With TASK on r²SCAN+rVV10 geometries, we obtain for Ta_Hf-doped HfS2 (P-3m1) at 11.1% site fraction, 1.7×10²¹ Ta/cm³ (neutral dopants periodically arranged in the layered bulk, cell fixed to the undoped r2SCAN+rVV10 one, spin-orbit interaction omitted) (remark: not checked against measurements; its carriers are neither clearly free nor bound) a relative conduction band velocity at E_F assuming one electron per dopant (doped over undoped, with the dopant-array band-folding correction) of 0.99, a spectral weight of the unfolded conduction band at the hypothetical E_F for n = N_dopant of 75 %, a site-projected CB weight on Ta (at the filling level for 1 electron/dopant) of 35 % and a fraction of the conduction band on the replaced host atom prior to doping, at the filling level for one electron per dopant of 8.4 %.
With r²SCAN on HSE06 geometries, we obtain for chromium replacing titanium in anatase TiO2 (charge +2, spin 1, about Cs symmetry, nucleus: Ti with 6 O at 1.86 to 2.02 Å, 3.0 Å from the atom with the most spin, mean of 2 alike) (remark: hardly checked against measurements for such a metal; a lower, rearranged state exists; the ground state is unsure; in a test radical the isotropic part was over 25% off the all-electron value) an isotropic HFCC of titanium-47 of -4.03 MHz and a ⁴⁷Ti anisotropic hyperfine coupling b (A∥ = a + 2b) of -0.34 MHz.
Calculations on Sn on Zn's site next to interstitial H in wurtzite ZnO (P63mc) (in its lowest form at each charge) with HSE06 (remark: not checked against measurements) yield a change in charged-state formation energy at E_F = VBM, q = +1, hydrostatic ΔV/V = -1.5% of 199 meV, a change in charged-state formation energy at E_F = VBM, q = +1, hydrostatic ΔV/V = +1.5% of -196 meV, a strain-induced shift in formation energy under -2% in-plane biaxial strain on (001), q = +1, E_F = E_VBM of 346 meV, a strain-induced shift in formation energy under +2% in-plane biaxial strain on (001), q = +1, E_F = E_VBM of -360 meV, a formation energy at -1% strain under [100] uniaxial stress relative to the unstrained crystal, charge state +1, energetically most favourable orientation, Fermi level at the valence band maximum of 36 meV and a formation energy at +1% strain under [100] uniaxial stress relative to the unstrained crystal, charge state +1, energetically most favourable orientation, Fermi level at the valence band maximum of -50 meV.
With r²SCAN on r²SCAN+rVV10 geometries, we obtain for an N atom (bonded to H, and to 2 Si and 2 Ti of the surface) of intact adsorbed NH on clean C54-TiSi2(001) (surface coverage 0.64 nm⁻²) (remark: the thin slab distorts; the surface is metastable, as it has a lower form) a ground-state Bader charge of N of -2.00 e, a Bader charge on N in the core-hole state, including the charge of the hole of -1.65 e and a Bader electrons gained by the adsorbate upon core-hole creation (overestimates the charge transfer) of 0.44.
Calculations on carbon replacing silicon next to titanium replacing silicon in β-Si3N4 (charge state 0) with r2SCAN (remark: such values missed their lab check) yield a N 1s XPS binding energy shift from the pristine host (initial-state approximation, one atom 0.8 Å away from the defect center) of 0.42 eV, an initial-state ΔE_B(N 1s), defective minus perfect crystal, for a single atom 2.2 Å from the defect centre (lower signed value of 2 site types there) of -0.19 eV, an initial-state ΔE_B(N 1s) w.r.t. perfect crystal (avg. of 2 atoms at r = 2.2 Å from defect center, higher-valued of 2 site types at this r) of 0.64 eV, a Si 2p XPS binding energy shift from the pristine host (initial-state approximation, one atom 2.5 Å away from the defect center) of 0.20 eV, a N 1s XPS binding energy shift from the pristine host (initial-state approximation, one atom 2.8 Å away from the defect center) of 0.59 eV and a N 1s binding-energy shift from the defect-free crystal in the initial-state approximation (average of 2 atoms 3.0 Å from the defect center) of -0.40 eV.
Calculations on one Kr atom in amorphous-phase GeS2 (at one cell's bottleneck, in a ring of 12 Ge and 12 S atoms, centred 2.74 Å from the nearest atom of the undisturbed glass, closest contact Kr to S 3.21 Å) with r²SCAN+rVV10 (remark: not checked against measurements; a learned potential made the glass) yield a permeation barrier (highest point on the lowest-barrier path through the glass, relative to the free gas) of 0.34 eV, a migration energy E_m (deepest site to the peak of the lowest-barrier path across the glass) of 0.65 eV and a ZPE correction to the activation energy of permeation of 0.01 eV.
Calculations on the reaction O-H* + Ni(dmap)2 → O-Ni(dmap)* + Hdmap (first ligand exchange; dmap = 1-dimethylamino-2-propoxo) on SiO2(101) surface (α-cristobalite) bearing 4.9 OH/nm² as single silanols (1.63 nm² slab cell) with rev-vdW-DF2//r²SCAN+rVV10 (remark: r2SCAN+rVV10 missed its lab check on barriers; a lower path may exist; a spin crossing wasn't calculated) yield an E_a from the adsorbed state of 1.00 eV, an apparent activation energy (TS relative to the separated reactants) of -0.65 eV, a reverse barrier from the adsorbed products of 0.14 eV and an overall barrier height, largest energy difference between any state and a later, higher one, counting desorption of 2.02 eV.
Calculations on Ta2NiSe7 (C2/m, No. 12) (relaxed using the r2SCAN functional, b the shortest axis and c the longest) with PBEsol + Boltzmann transport with a constant mean free path (remark: not checked against measurements; without dispersion, so weakly bound layers or chains may lie too far apart) yield a transverse orbital magnetoresistance ratio averaged over three axes for field times mean free path of 100 T nm of 6.2 %, a transverse orbital magnetoresistance ratio averaged over three axes for field times mean free path of 1000 T nm of 150 %, a longitudinal orbital magnetoresistance Δρ/ρ at Bℓ = 100 T nm, averaged over three axes of 3.1 % and a longitudinal orbital magnetoresistance Δρ/ρ at Bℓ = 1000 T nm, averaged over three axes of 33 %.